DFT results

formula & space group & method & E$_{f}$ [eV atom⁻¹] \\
\hline
In$_{2}$NaCsTe$_{4}$ & I422 & r2SCAN+rVV10 & -0.79 \\
Rh$_{2}$ErLi & Fm$\bar{3}$m & DFT (r2SCAN) & -0.57 \\
CoFe$_{5}$B$_{2}$ & Amm2 & DFT (r2SCAN) & -0.21 \\
Ag$_{4}$GeO$_{4}$ & P4$_{2}$/nmc & DFT (r2SCAN) & -0.62 \\
K2Te & Fm-3m & DFT (r2SCAN) & -1.23 \\
IrScGe & Pnma & DFT (PBE) & -0.94 \\
AlReSi & P4/nmm & DFT (r2SCAN) & -0.52 \\
ScCaNaF$_{6}$ & P3 & DFT (r2SCAN) & -3.96 \\